CaAgSn2 (P4/nmm) | vdW-DF-cx | energy of formation: -0.42 eV/atom
orthorhombic Tl$_2$PdF$_3$Cl (Amm2, no. 38) | SevenNet-0 (machine-learned potential) | lowest optical phonon at the zone centre (negative if imaginary): 16.18 cm⁻¹
Ca2Sn4BiSb3 (Pm) | GGA-PBEsol | volume: 27.2 Å³/atom
orthorhombic Cu$_4$CdHgCl$_8$ (Amm2, no. 38) | DFT-LDA | volume: 20.7 Å³/atom
tetragonal MnCu$_3$Zn$_4$ (P4/mmm, no. 123), +0.75% (100) biaxial strain | r2SCAN meta-GGA (remark: doubtful) | energy relative to the unstrained cell: 0.683 meV/atom | mean in-plane stress, positive in tension: 1.228 GPa
Ir2AgPt3Ni2Al8 (Amm2) | GGA-PBEsol | volume: 13.7 Å³/atom
trigonal LuHBrI (P$\bar{3}$m1, no. 164) | PET-MAD-S 1.6+D3(BJ) (machine-learned potential) | energy of formation: -1.64 eV/atom
trigonal Pb$_4$Sn$_2$Se$_5$Te (P3m1, no. 156) | r2SCAN meta-GGA (remark: doubtful: it includes the strain energy of another functional's geometry) | energy of formation: -0.54 eV/atom
Y2Ge2O7 (C2/c) | GGA-PBEsol | energy of formation: -2.69 eV/atom
orthorhombic scandia (Pbca, no. 61) | r2SCAN meta-GGA | hole mass (harmonic mean over directions): 1.418 m_e
triclinic C$_9$H$_5$F$_3$MoO$_3$ (P1, no. 1), under an applied pressure of 8 GPa | DFT-LDA | theoretical band gap: 3.09 eV
cubic MgTiFe$_4$ (F$\bar{4}$3m, no. 216), under uniaxial strain of +0.5% in the [111] direction | SevenNet-0 (machine-learned potential) | volume: 12.9 Å³/atom